Q: What does transition-state theory on r2SCAN+rVV10 give for the reaction Si2H6(g) → Si2H5* + H* (dissociative adsorption) at the two atoms of one dimer (bare Si and bare Si) on otherwise chlorine-terminated Si(001) 2x1 surface (2.36 nm² cell) (remark: this method missed its lab check on barriers)?
A: The log10 of the reaction rate per free site in s⁻¹ from the gas at 1 Torr and 400 °C is 4.2, the log10 of the reaction rate per free site in s⁻¹ from the gas at 1 Torr and 600 °C is 3.6, the log10 of the reaction rate per free site in s⁻¹ from the gas at 1 Torr and 800 °C is 3.3, the log10 of the reaction rate per free site in s⁻¹ from the gas at 1 Torr and 1000 °C is 3.1, the log k (base 10, s⁻¹) referenced to the adsorbed state, T = 400 °C is 10.6 and the log k (base 10, s⁻¹) referenced to the adsorbed state, T = 600 °C is 11.0.

Q: What does transition-state theory on HSE06-D3(BJ)//r2SCAN+rVV10 with a CCSD(T) cluster correction give for the etch step (*O)3SiCl + Cl2(g) → (*O)2SiCl2 + *OCl (Cl2 breaking the Si-O back bond) on α-cristobalite SiO2(101) surface with 4.9 single silanols/nm² (1.63 nm² cell) (remark: r2SCAN+rVV10 missed its lab check on barriers; a lower path may exist)?
A: The log10 of the reaction rate per free site in s⁻¹ from the gas phase at 1 Torr and 25 °C is -52.6, the log10 of the reaction rate per free site in s⁻¹ from the gas phase at 1 Torr and 250 °C is -29.3, the log10 of the reaction rate per free site in s⁻¹ from the gas phase at 1 Torr and 600 °C is -16.8, the decadic logarithm of the barrier-crossing rate constant in s⁻¹ from the adsorbed state at 25 °C is -48.1, the decadic logarithm of the barrier-crossing rate constant in s⁻¹ from the adsorbed state at 250 °C is -22.6 and the decadic logarithm of the barrier-crossing rate constant in s⁻¹ from the adsorbed state at 600 °C is -9.0.